{"formula": "NbTiCr2N4", "sg": "P1, No. 1", "case": "substitutional S impurity at the N site (site 5 of 8), substitution level 1/16", "xc": "HSE06", "D(E) averaged from about 0.4 eV below to about 0.4 eV above E_F [states/eV per atom]": 0.234, "total magnetization of the cell [μB]": 0.007, "highest spin magnetic moment among all atomic sites [μB]": 2.522}
{"formula": "Ti2Ni", "sg": "Cmcm", "xc": "r2SCAN", "D(E) averaged from about 0.4 eV below to about 0.4 eV above E_F [states/eV per atom]": 0.955}
{"formula": "GaPd9Ta2", "sg": "P4/mmm, No. 123", "xc": "SOGGA", "D(E) averaged from about 0.4 eV below to about 0.4 eV above E_F [states/eV per atom]": 0.705}
{"formula": "Sn2MoHfSe8", "sg": "C2/m, No. 12", "xc": "optB88-vdW", "D(E) averaged from about 0.4 eV below to about 0.4 eV above E_F [states/eV per atom]": 0.454, "spin polarization near the Fermi level [%]": 24.97, "highest spin magnetic moment among all atomic sites [μB]": 1.084}
{"formula": "CuAg2SbS4", "sg": "I-42m, No. 121", "case": "substitutional Se impurity at the S site, substitution level 1/16", "xc": "r2SCAN", "remark": "doubtful: the average over energy may be far from the value at the Fermi level itself, and can even change the other way", "D(E) averaged from about 0.4 eV below to about 0.4 eV above E_F [states/eV per atom]": 0.186}
{"formula": "FeMn3Y2Si4", "sg": "P-4m2, No. 115", "case": "substitutional Ni impurity at the Fe site, substitution level 1/4", "xc": "HSE06", "D(E) averaged from about 0.4 eV below to about 0.4 eV above E_F [states/eV per atom]": 0.288, "spin polarization near the Fermi level [%]": -24.18, "total magnetization of the cell [μB]": 53.55, "highest spin magnetic moment among all atomic sites [μB]": 4.088}
{"formula": "AlCu2Ti", "sg": "Fm-3m, No. 225", "case": "substitutional Nb impurity at the Ti site, substitution level 1/8", "xc": "r2SCAN", "D(E) averaged from about 0.4 eV below to about 0.4 eV above E_F [states/eV per atom]": 0.442}
{"formula": "GaInPd4Nb2", "sg": "Pmmm, No. 47", "xc": "HSE06", "D(E) averaged from about 0.4 eV below to about 0.4 eV above E_F [states/eV per atom]": 0.513}